Ni₂NbTi₂ (space group P4/mbm, tetragonal) was studied in r2SCAN, where its Nb NQCC (absolute value) equals 76.9 MHz, its highest zero-field quadrupole resonance frequency of the Nb nuclei equals 12.8 MHz, its nickel electric field gradient (V_zz) equals 3.63 ×10²¹ V/m², its asymmetry parameter of the electric field gradient at Ni equals 0.32, its Ni NQCC (absolute value) equals 14.2 MHz and its highest zero-field quadrupole resonance frequency of the Ni nuclei equals 7.24 MHz.
NiBiB₃O₇ (space group Aem2, orthorhombic) was studied in r2SCAN+U, where its Ni NQCC (absolute value) equals 20.0 MHz and its highest zero-field quadrupole resonance frequency of the Ni nuclei equals 10.0 MHz.
MoB2O6 (space group Ibam) was studied in r2SCAN, where its B NQCC (absolute value) equals 1.34 MHz and its highest zero-field quadrupole resonance frequency of the B nuclei equals 0.698 MHz.
Ca3MgAl (space group Pm-3m) was studied in r2SCAN, where its Al NQCC (absolute value) equals 11.1 MHz and its highest zero-field quadrupole resonance frequency of the Al nuclei equals 3.33 MHz.
Within r2SCAN, Pd₄MnSb (space group C2/m, monoclinic) is found to have a Sb NQCC (absolute value) of 50.2 MHz and a highest zero-field quadrupole resonance frequency of the Sb nuclei of 14.5 MHz.
Within r2SCAN, Ba3MgNb2O9 (space group P-3m1) is found to have a Nb NQCC (absolute value) of 7.04 MHz and a highest zero-field quadrupole resonance frequency of the Nb nuclei of 1.17 MHz.
KCaScCl6 (space group P-31c) was studied in r2SCAN+rVV10, where its Ca NQCC (absolute value) equals 0.807 MHz, its highest zero-field quadrupole resonance frequency of the Ca nuclei equals 0.173 MHz, its scandium electric field gradient (V_zz) equals -0.158 ×10²¹ V/m², its asymmetry parameter of the electric field gradient at Sc equals 0.00, its Sc NQCC (absolute value) equals 0.839 MHz and its highest zero-field quadrupole resonance frequency of the Sc nuclei equals 0.180 MHz.
Within r2SCAN, Nb₂MgC (space group P6₃/mmc, hexagonal) is found to have a Nb NQCC (absolute value) of 46.1 MHz, a highest zero-field quadrupole resonance frequency of the Nb nuclei of 7.68 MHz, a carbon electric field gradient (V_zz) of 0.15 ×10²¹ V/m² and an asymmetry parameter of the electric field gradient at C of 0.00.